According to DFT (r2SCAN), RbAgSn (space group I4/mmm, no. 139) has a net magnetic moment of 0.00 μB/atom.